aqueous [Cr(C2H7NO)(C2H8NO)(OH)(H2O)2]³⁺ (octahedral, quartet, ligand bound by 2 alcohol OH and 1 amine N, protonated at amine N and coordinated alcohol O ×2; ligand, in any protonation state: ethanolamine) was studied in B3LYP-D4/C-PCM with 12 explicit outer waters, where its mean bond length from Cr to the ligand's alcohol OH equals 2.046 Å, its mean bond length from Cr to the ligand's amine N equals 2.071 Å, its mean bond length from Cr to hydroxide equals 1.899 Å, its mean bond length from Cr to water equals 2.002 Å, its number of hydrogen bonds donated to the outer waters equals 9 and its number of hydrogen bonds accepted from the outer waters equals 1.
Within LAK ΔSCF on r2SCAN geometries, a Ga atom (with a share of the trapped electrons; neighbours O at 1.84, 1.90 and 1.91 Å; nearest metal Ga at 2.43 Å; 4.59 Å from the defect) at an O vacancy holding one H (charge -1; as H on metal; the missing O was bonded to 2 In and 1 Ga; nearest metals In at 1.6 Å, Ga at 2.4 Å, In at 2.4 Å, Ga at 2.8 Å and Zn at 3.1 Å) in amorphous In-Ga-Zn-O (In:Ga:Zn = 2:3:1) (remark: not checked against measurements; a learned potential made the glass; metals trap two of the electrons, and in HSE06 such forms are almost never as stable as charge +1; without the cell's charged background, about 0.2 eV higher per unit of positive charge) is found to have a core-level Ga 2p binding-energy shift (relative to its element's mean in the defect-free film) of -0.46 eV.
Within rev-vdW-DF2, gaseous YbC10H12N, the monomer of Yb2(C5H5)4(NH2)2 (from the crystal with space group I222) is found to have a dipole moment of 0.26 D and a lowest harmonic wavenumber of 6 cm-1.
The Al-vacancy pair (AlSi–VSi) in 4H-SiC (P63mc) (hk configuration on the Si sublattice, M = 1 μB (q = 0) and 2 μB (q = -1), metastable geometry in the 0 charge state) was studied in DFT-r2SCAN (remark: the same atoms are lower as another defect; may be a broken-symmetry spin state; the spin is unsure; the pair isn't bound at some charges), where its mass-weighted displacement ΔQ between the charge states (0/-1) equals 0.58 amu^½ Å and its largest displacement of an atom between the charge states (0/-1) equals 0.11 Å.
a polar Pca2_1 ZrO2(001) slab between the (110) faces of two molybdenum electrodes shorted together (8 cation planes thick, bcc Mo strained to fit the film, abrupt single-domain model, polarization counted from cubic fluorite, with 1 O added for each outermost cation at its top interface) was studied in PBEsol on r2SCAN+rVV10 geometries (remark: not checked against measurements), where its difference between the polarities in the two interfaces' mean electron barrier (polarized up minus down) equals -0.09 eV.
Within optB88-vdW on rev-vdW-DF2 geometries, an ordered monolayer of the thiol C11H24S (R-SH → RS* + ½ H2, R = undecyl) on bare Ir(111) surface (molecular coverage 4.49 nm⁻², 2 per periodic cell) (remark: not checked against measurements; a thicker slab probably binds a little more strongly) is found to have a reaction energy per molecule (from the uncoated surface and the gas, negative if favourable) of -2.87 eV.
thermal ALD of Ni2Al3 on Al-terminated Ni2Al3(10-11) from Ni(acac)2, then AlH3(N(CH3)3) (doses: 10 Pa for 2 s then 100 Pa for 10 s, with 5 s purges, acac: acetylacetonate) was studied in a mean-field microkinetic model on r2SCAN+rVV10//rev-vdW-DF2 (worse than guessing on published processes) (remark: this model missed its lab check; the precursor already loosens a ligand as it lands; the model has no sink for the precursor's carbon, so any that stays limits growth; saturation is unsure, as dense layers rebuild the surface; the cycles deposit an excess of the co-reactant's metal, with solid Al2O3 favoured; the co-reactant alone keeps depositing its own metal), where its net Al growth per cycle (400 °C) equals 1.1e+07 atoms/nm² and its net Ni growth per cycle (400 °C) equals 0.00 atoms/nm².
Within DD-PBE0 on HSE06 geometries, Ga on Sn's site next to Ga on Sn's site in rutile SnO2 (P42/mnm) (charge -1, spin 1/2, about Cs symmetry, nucleus: Sn with 6 O at 2.06 to 2.09 Å, 4.76 Å from the atom with the most spin, mean of 2 alike) (remark: the isotropic part lacks core polarization) is found to have an isotropic ¹¹⁹Sn hyperfine coupling a of 11.0 MHz and an axial ¹¹⁹Sn hyperfine coupling b (A∥ = a + 2b) of -0.95 MHz.